First-principles data

| formula | system | theory | remark | result |
|---|---|---|---|---|
| AlCl3I adsorbed on Al-terminated θ-CuAl2(001) | - | rev-vdW-DF2 | some starts fell apart, so it may be short-lived | adsorbate-induced work function change, one adsorbate per 1.46 nm² 0.82 eV; highest harmonic vibrational frequency of the adsorbate 495 1/cm |
| Si2H6 adsorbed on bare W(110) | coverage 0.88 per nm², intact | r2SCAN+rVV10 | partly dissociated, with a bond stretched by over 18%; at best metastable, as a reacted form is lower in r2SCAN+rVV10 | change in surface work function due to the adsorbate -0.40 eV |
| AlMe3 adsorbed on bare Ti(0001) | coverage 0.84 per nm², intact | r2SCAN+rVV10 | the slab's magnetism is unchecked; the slab's magnetism is probably much exaggerated; at best metastable, as a reacted form is lower in r2SCAN+rVV10 | change in surface work function due to the adsorbate -0.15 eV; adsorbate spin magnetic moment from Hirshfeld partitioning (absolute value) 0.30 μB |
| Si2H6 on the 0.25 ML hcp-O (2×2) precovered Ru(0001) surface | coverage 0.99 per nm², reacted: split into 2 × SiH2 (on O and Ru) and 2 × H (on Ru), 2 Si-H and 1 Si-Si bonds opened | r2SCAN+rVV10 | - | change in surface work function due to the adsorbate -0.39 eV |